Calculated properties

1. amorphous InGaZnO4, O atom (neighbours Ga at 1.89 Å (which has 4 O), Zn at 2.04 Å (4 O), In at 2.19 Å (5 O), In at 2.36 Å (6 O)), defect-free quenched configuration #1, spectral broadening 1 eV, measured ZnO peak used as the energy calibration standard: LAK with a full core hole on r²SCAN geometries (remark: not checked against measurements; a learned potential made the glass) O K-edge absorption cross section at the 1st of 4 peaks 1.14 Mb, σ_peak (O K-edge, 2nd of 4 peaks) 0.96 Mb, O K-edge absorption cross section at the 3rd of 4 peaks 0.88 Mb, O K-edge XAS intensity at the top of peak 4 of 4 (as a cross section) 0.36 Mb